When the reaction Si-N + NH3 → Si-NH2 + H-N of one molecule with one Si-N bond in amorphous hydrogenated silicon carbonitride (a-SiCN:H) containing 39 at.% hydrogen (Si<sub>36</sub>N<sub>22</sub>C<sub>28</sub>H<sub>54</sub> model) (one 1.77 Å bond picked for low TS energy and forming Si–N–Si angles of 118° and 122°, with 3 N and 1 C on the attacked Si and 3 Si on the leaving N) is calculated with PBE0-D3(BJ) on r2SCAN+rVV10 geometries (remark: the glass is a bond-switching model), the theoretical band gap E<sub>g</sub> at Γ of the pristine host (no molecule present) is 5.49 eV, the theoretical E<sub>g</sub>(Γ) of the cell in the reactant complex is 5.43 eV, the theoretical transition-state band gap at Γ is 5.45 eV and the theoretical zone-center band gap of the reacted supercell is 5.62 eV.

When the reaction B-C + H2 → B-H + H-C of one molecule with one B-C bond in amorphous SiBCN with 8% H (modelled as Si28B24N54C8H10) (at one 1.42 Å bond picked for a low product, with the attacked B bonded to 1 N and 1 C, and the leaving C to 1 B and 2 Si at angles of 117° and 125° to the bond) is calculated with PBE0-D3(BJ) on r2SCAN+rVV10 geometries (remark: the glass is a bond-switching model; this glass's gap and easiest reactions may be those of defects), the theoretical band gap E<sub>g</sub> at Γ of the pristine host (no molecule present) is 4.09 eV and the theoretical E<sub>g</sub>(Γ) of the cell in the reactant complex is 4.09 eV.